[PET-OMat-S (machine-learned potential)] rhombohedral V3Mo2N5 (space group R-3m): frequency of the lowest Γ-point optical mode (negative values denote imaginary frequencies) = 69.22 cm^-1
[HSE03] WMoSe3Te, 2D sheet: calculated energy band gap = 1.67 eV